## diiron silicide (I4/mmm), antimony replacing silicon, 1 out of 9
PBEsol results
remark: doubtful
substitution energy: 3.18 eV

## B1 strontium monoxide, (110) face, 7.2 Å thick
PBEsol results
ionization energy: 3.20 eV

## YTiGe (P4/nmm), neutral vacancy on the yttrium sublattice, 24-atom supercell, referenced to the pure elements
MACE-MPA-0 (machine-learned potential) results
formation energy: 2.79 eV

## Ti3CN2 (P-3m1), chlorine replacing nitrogen, 1 out of 8
LDA results
density of states within about 0.4 eV of the Fermi level: 0.389 states/eV per atom